TaNi3 (space group Pm-3n), Nb substituting for Ta, 1 in 8
functional: hybrid DFT (HSE06)
energy of substitution: 0.22 eV

CoPd3Si4 (space group Pm, #6), As at the Si position (site 4 of 4), 1 in every 16 substituted
functional: DFT-PBEsol
energy of substitution: 0.75 eV

InGa2B2As5 (space group R3m), Si substituting for B (site 2 of 2), 1 in 8
functional: DFT (LDA)
remark: doubtful: it includes the strain energy of another functional's geometry
energy of substitution: -0.64 eV

BaIr4Si4 (space group I4/m, #87), Sb at the Si position, 1 in every 12 substituted
functional: SevenNet-l3i5 (machine-learned potential)
energy of substitution: 1.65 eV

HgZn2S3 (space group P21), Bi substituting for Hg, 1 in 4
functional: r2SCAN+D4
energy of substitution: 1.21 eV

Nb4ZnSi (space group P4/mcc, #124), Al at the Si position, 1 in every 4 substituted
functional: hybrid DFT (HSE06)
energy of substitution: 1.45 eV

HgZnC4N4S4 (space group P1, #1), Te at the S position, 1 in every 8 substituted
functional: r2SCAN+D3(BJ)-ATM
energy of substitution: 0.85 eV

Ta2WMo2Si3 (space group C2/c, #15), Ti at the Ta position, 1 in every 8 substituted
functional: optB88-vdW
remark: doubtful: it includes the strain energy of another functional's geometry
energy of substitution: -0.54 eV

Ti2Ag (space group I4/mmm, #139), Cu at the Ti position, 1 in every 18 substituted
functional: DFT (r2SCAN)
energy of substitution: 0.70 eV

La2NiAl4Ge2 (space group I4/mmm, #139), Sr at the La position, 1 in every 8 substituted
functional: WC
remark: doubtful: it includes the strain energy of another functional's geometry
energy of substitution: 0.50 eV

Ti4NbAl11 (space group P4mm), Zr substituting for Nb, 1 in 4
functional: DFT-PBEsol
energy of substitution: -0.03 eV

InCuHfSe3 (space group Cmcm), Zn substituting for In, 1 in 6
functional: hybrid DFT (HSE06)
remark: doubtful
energy of substitution: 1.28 eV

AgGa6 (space group P4/mmm, #123), Al at the Ga position (12-fold site), 1 in every 24 substituted
functional: r2SCAN+SOC
energy of substitution: -0.14 eV

MgYAl (space group P31m, #157), Ga at the Al position (next to 3 Mg and 6 Y), 1 in every 9 substituted
functional: revTPSS
remark: doubtful: it includes the strain energy of another functional's geometry
energy of substitution: -0.66 eV

Ta7VC8 (space group P-1, #2), B at the C position (site 4 of 4), 1 in every 16 substituted
functional: DFT-PBEsol
energy of substitution: 0.02 eV

CdZnSeTe (space group Pmn21, #31), Ga at the Zn position, 1 in every 8 substituted
functional: optPBE-vdW
remark: doubtful: it includes the strain energy of another functional's geometry
energy of substitution: 0.94 eV

Y2PtZn5 (space group P21/m), Ni substituting for Zn (9-fold site), 1 in 20
functional: SevenNet-l3i5 (machine-learned potential)
energy of substitution: -0.07 eV

Rb3RhH6 (space group Fm-3m), Ba substituting for Rb (6-fold site), 1 in 12
functional: DFT (r2SCAN)
energy of substitution: 1.01 eV

YSi3 (space group I4/mmm, #139), Mn at the Y position (17-fold site), 1 in every 8 substituted
functional: PET-OMat-S (machine-learned potential)
energy of substitution: 2.74 eV

FeAl6 (space group Cmcm), Sc substituting for Al (site 2 of 3), 1 in 24
functional: hybrid DFT (HSE06)
energy of substitution: -0.50 eV

Y2GaTe (space group R-3m, #166), Sc at the Y position, 1 in every 14 substituted
functional: DFT (r2SCAN)
energy of substitution: 0.49 eV

Pt2Si (space group I4/mmm, #139), Ag at the Pt position, 1 in every 16 substituted
functional: AM05
remark: doubtful: it includes the strain energy of another functional's geometry
energy of substitution: 1.69 eV

RbCN5O2 (space group P1, #1), Ba at the Rb position, 1 in every 4 substituted
functional: hybrid DFT (HSE06)
remark: doubtful: it includes the strain energy of another functional's geometry
energy of substitution: -2.25 eV

Hf2TiMoN2 (space group Amm2), S substituting for N (next to 4 Hf, 1 Mo and 1 Ti), 1 in 8
functional: SevenNet-0 (machine-learned potential)
energy of substitution: 1.66 eV